Computed values

| Crystal | System | Method | Remark | Net Ru growth per cycle (100 °C) [atoms/nm²] | Net Ru growth per cycle (200 °C) [atoms/nm²] |
|---|---|---|---|---|---|
| Ru thermal ALD on Ru(10-11) with Ru(DMBD)(CO)3 as the precursor and H2 as the co-reactant | doses: 10 Pa for 2 s then 100 Pa for 10 s, with 5 s purges, dmbd: 2,3-dimethylbutadiene | a mean-field microkinetic model on optB88-vdW//rev-vdW-DF2 (worse than guessing on published processes) | this model missed its lab check; the precursor already loosens a ligand as it lands; the model has no sink for the precursor's carbon, so any that stays limits growth; no growth of Ru, with solid C favoured; that may be false, as this functional puts deposition too far uphill | 0.00 | 0.11 |